Computed values

[SevenNet-0 (machine-learned potential)] MgGe2O5 (Cmcm): bulk modulus B0 = 163 GPa
[PBEsol] Co3PtNi3 (R3m), -2% strain applied along the [0001] axis: magnetic moment per atom = 1.01 μB per atom